DFT results

[r2SCAN shifted to the HSE06 gap] LiHg2AlS4 in I-4: refractive index extrapolated to infinite wavelength = 2.38, electronic contribution to the dielectric constant = 5.66, refractive index at 589 nm = 2.57, static electronic birefringence = 0.057, double refraction for 589 nm light = 0.073, direct absorption edge (α = 1 μm⁻¹) = 2.51 eV
[r2SCAN+rVV10 shifted to the HSE06 gap] rhombohedral As2Se2S in R3m: refractive index extrapolated to infinite wavelength = 5.08, electronic contribution to the dielectric constant = 25.8, refractive index at 589 nm = 6.63, static electronic birefringence = 0.595, double refraction for 589 nm light = 1.008, direct absorption edge (α = 1 μm⁻¹) = 1.13 eV; vs experiment: As2Se2S (amorphous): refractive index 2.7 (at 1550 nm)
[r2SCAN shifted to the HSE06 gap] Ba3AgSi2O8 in C2/m: refractive index extrapolated to infinite wavelength = 2.10, electronic contribution to the dielectric constant = 4.43, refractive index at 589 nm = 2.28, static electronic birefringence = 0.439, double refraction for 589 nm light = 0.984, direct absorption edge (α = 1 μm⁻¹) = 1.65 eV
[r2SCAN shifted to the HSE06 gap] orthorhombic ZnInON in Pca2_1: refractive index extrapolated to infinite wavelength = 2.37, electronic contribution to the dielectric constant = 5.63, refractive index at 589 nm = 2.43, static electronic birefringence = 0.080, double refraction for 589 nm light = 0.052, direct absorption edge (α = 1 μm⁻¹) = 1.36 eV
[r2SCAN shifted to the HSE06 gap] RbZnInO3 in P21/m: refractive index extrapolated to infinite wavelength = 1.83, electronic contribution to the dielectric constant = 3.34, refractive index at 589 nm = 1.88, static electronic birefringence = 0.100, double refraction for 589 nm light = 0.111, Abbe value = 18
[r2SCAN+rVV10 shifted to the HSE06 gap] orthorhombic Rb5Au3O2 in Pbam: refractive index extrapolated to infinite wavelength = 2.02, electronic contribution to the dielectric constant = 4.09, refractive index at 589 nm = 2.16, static electronic birefringence = 0.048, double refraction for 589 nm light = 0.051, direct absorption edge (α = 1 μm⁻¹) = 2.14 eV
[r2SCAN+rVV10 shifted to the HSE06 gap] triclinic BaAu2GeSeS3 in P1: refractive index extrapolated to infinite wavelength = 2.59, electronic contribution to the dielectric constant = 6.69, refractive index at 589 nm = 2.81, static electronic birefringence = 0.167, double refraction for 589 nm light = 0.199, direct absorption edge (α = 1 μm⁻¹) = 2.61 eV
[r2SCAN+rVV10 shifted to the HSE06 gap] monoclinic Pd2AuF6 in C2/m: refractive index extrapolated to infinite wavelength = 2.12, electronic contribution to the dielectric constant = 4.51, refractive index at 589 nm = 2.87, static electronic birefringence = 0.462, double refraction for 589 nm light = 1.067, direct absorption edge (α = 1 μm⁻¹) = 2.08 eV
[r2SCAN shifted to the HSE06 gap] orthorhombic FeAl2 in Fddd: refractive index extrapolated to infinite wavelength = 5.09, electronic contribution to the dielectric constant = 25.9, refractive index at 589 nm = 5.03, static electronic birefringence = 0.250, double refraction for 589 nm light = 0.620, direct absorption edge (α = 1 μm⁻¹) = 0.91 eV; vs experiment: FeAl2 (P-1): refractive index 1.8 (at 505 nm, interference layer reflectometry)
[r2SCAN+rVV10 shifted to the HSE06 gap] orthorhombic EuI2 in Pnma: refractive index extrapolated to infinite wavelength = 1.95, electronic contribution to the dielectric constant = 3.81, refractive index at 589 nm = 2.01, static electronic birefringence = 0.021, double refraction for 589 nm light = 0.025, Abbe value = 21
[r2SCAN+U shifted to the HSE06 gap] triclinic Li5Fe3Sn2O10 in P-1: refractive index extrapolated to infinite wavelength = 2.04, electronic contribution to the dielectric constant = 4.16, refractive index at 589 nm = 1.86, static electronic birefringence = 0.144, double refraction for 589 nm light = 0.528, direct absorption edge (α = 1 μm⁻¹) = 1.71 eV
[r2SCAN shifted to the HSE06 gap] orthorhombic AcCmZr2O7 in Imma: refractive index extrapolated to infinite wavelength = 2.03, electronic contribution to the dielectric constant = 4.14, refractive index at 589 nm = 2.07, static electronic birefringence = 0.009, double refraction for 589 nm light = 0.010, Abbe value = 41
[r2SCAN+U+rVV10 shifted to the HSE06 gap] triclinic TlCaFe2Br8 in P1: refractive index extrapolated to infinite wavelength = 1.93, electronic contribution to the dielectric constant = 3.74, refractive index at 589 nm = 2.05, static electronic birefringence = 0.040, double refraction for 589 nm light = 0.081, direct absorption edge (α = 1 μm⁻¹) = 2.40 eV
[r2SCAN shifted to the HSE06 gap] trigonal PbTaSbO6 in P-31c: refractive index extrapolated to infinite wavelength = 2.07, electronic contribution to the dielectric constant = 4.27, refractive index at 589 nm = 2.12, static electronic birefringence = 0.049, double refraction for 589 nm light = 0.048, Abbe value = 25
[r2SCAN+rVV10 shifted to the HSE06 gap] triclinic C11H13N3O9Zn in P-1: refractive index extrapolated to infinite wavelength = 1.69, electronic contribution to the dielectric constant = 2.87, refractive index at 589 nm = 1.73, static electronic birefringence = 0.289, double refraction for 589 nm light = 0.319, Abbe value = 28
[r2SCAN+U shifted to the HSE06 gap] triclinic GeVO(PO4) in P-1: refractive index extrapolated to infinite wavelength = 1.89, electronic contribution to the dielectric constant = 3.57, refractive index at 589 nm = 1.93, static electronic birefringence = 0.099, double refraction for 589 nm light = 0.116, Abbe value = 26
[r2SCAN shifted to the HSE06 gap] YIr2O6 in P-31m: refractive index extrapolated to infinite wavelength = 3.90, electronic contribution to the dielectric constant = 15.2, refractive index at 589 nm = 1.25, static electronic birefringence = 1.331, double refraction for 589 nm light = 1.093, direct absorption edge (α = 1 μm⁻¹) = 0.89 eV
[r2SCAN+rVV10 shifted to the HSE06 gap] triclinic Cs2Zn5(HPO4)6·4H2O in P-1: refractive index extrapolated to infinite wavelength = 1.55, electronic contribution to the dielectric constant = 2.39, refractive index at 589 nm = 1.56, static electronic birefringence = 0.023, double refraction for 589 nm light = 0.023, Abbe value = 79
[r2SCAN+rVV10 shifted to the HSE06 gap] orthorhombic KPm2AgS4 in Cmcm: refractive index extrapolated to infinite wavelength = 2.38, electronic contribution to the dielectric constant = 5.69, refractive index at 589 nm = 2.55, static electronic birefringence = 0.078, double refraction for 589 nm light = 0.091, direct absorption edge (α = 1 μm⁻¹) = 2.48 eV
[r2SCAN shifted to the HSE06 gap] Ca2BeP2 in Cmc21: refractive index extrapolated to infinite wavelength = 2.79, electronic contribution to the dielectric constant = 7.80, refractive index at 589 nm = 3.37, static electronic birefringence = 0.080, double refraction for 589 nm light = 0.228, direct absorption edge (α = 1 μm⁻¹) = 1.73 eV
[r2SCAN shifted to the HSE06 gap] orthorhombic CsPbPdF6 in Imma: refractive index extrapolated to infinite wavelength = 1.75, electronic contribution to the dielectric constant = 3.05, refractive index at 589 nm = 1.83, static electronic birefringence = 0.161, double refraction for 589 nm light = 0.308, Abbe value = 8.1
[r2SCAN shifted to the HSE06 gap] monoclinic BaSiO3 in P2_1/c: refractive index extrapolated to infinite wavelength = 1.70, electronic contribution to the dielectric constant = 2.88, refractive index at 589 nm = 1.71, static electronic birefringence = 0.006, double refraction for 589 nm light = 0.007, Abbe value = 62; vs experiment: BaSiO3 (P212121): refractive index 1.67
[r2SCAN+U shifted to the HSE06 gap] orthorhombic NaUO2Br2 in Amm2: refractive index extrapolated to infinite wavelength = 1.82, electronic contribution to the dielectric constant = 3.30, refractive index at 589 nm = 1.86, static electronic birefringence = 0.015, double refraction for 589 nm light = 0.011, Abbe value = 29
[r2SCAN+U shifted to the HSE06 gap] monoclinic NaMnAs2O7 in C2: refractive index extrapolated to infinite wavelength = 1.86, electronic contribution to the dielectric constant = 3.45, refractive index at 589 nm = 1.92, static electronic birefringence = 0.027, double refraction for 589 nm light = 0.042, direct absorption edge (α = 1 μm⁻¹) = 2.94 eV
[r2SCAN+U shifted to the HSE06 gap] orthorhombic ZnNiSnO4 in Imma: refractive index extrapolated to infinite wavelength = 1.96, electronic contribution to the dielectric constant = 3.84, refractive index at 589 nm = 2.00, static electronic birefringence = 0.038, double refraction for 589 nm light = 0.038, direct absorption edge (α = 1 μm⁻¹) = 3.86 eV
[r2SCAN+rVV10 shifted to the HSE06 gap] orthorhombic C4H4O6Pb in P2_12_12_1: refractive index extrapolated to infinite wavelength = 1.80, electronic contribution to the dielectric constant = 3.25, refractive index at 589 nm = 1.83, static electronic birefringence = 0.082, double refraction for 589 nm light = 0.087, Abbe value = 41
[r2SCAN shifted to the HSE06 gap] CaPdO3 in P6322: refractive index extrapolated to infinite wavelength = 2.28, electronic contribution to the dielectric constant = 5.18, refractive index at 589 nm = 2.39, static electronic birefringence = 0.301, double refraction for 589 nm light = 0.334, Abbe value = 14
[r2SCAN shifted to the HSE06 gap] trigonal KTa(PO4)2 in P-3: refractive index extrapolated to infinite wavelength = 1.68, electronic contribution to the dielectric constant = 2.82, refractive index at 589 nm = 1.71, static electronic birefringence = 0.020, double refraction for 589 nm light = 0.020, Abbe value = 36
[r2SCAN+U shifted to the HSE06 gap] orthorhombic FrMnAlF6 in Imma: refractive index extrapolated to infinite wavelength = 1.49, electronic contribution to the dielectric constant = 2.21, refractive index at 589 nm = 1.50, static electronic birefringence = 0.004, double refraction for 589 nm light = 0.004, Abbe value = 89
[r2SCAN shifted to the HSE06 gap] monoclinic Ca4GdO(BO3)3 in Cm: refractive index extrapolated to infinite wavelength = 1.72, electronic contribution to the dielectric constant = 2.95, refractive index at 589 nm = 1.73, static electronic birefringence = 0.027, double refraction for 589 nm light = 0.028, Abbe value = 58; vs experiment: size of the birefringence 0.035 (single crystal, at 532 nm)
[r2SCAN+rVV10 shifted to the HSE06 gap] triclinic C15H12CrN2O2S2 in P-1: refractive index extrapolated to infinite wavelength = 1.95, electronic contribution to the dielectric constant = 3.82, refractive index at 589 nm = 2.04, static electronic birefringence = 0.287, double refraction for 589 nm light = 0.337, Abbe value = 14
[r2SCAN+U shifted to the HSE06 gap] AgCrO2 in P2/c: refractive index extrapolated to infinite wavelength = 2.43, electronic contribution to the dielectric constant = 5.92, refractive index at 589 nm = 2.57, static electronic birefringence = 0.094, double refraction for 589 nm light = 0.105, Abbe value = 14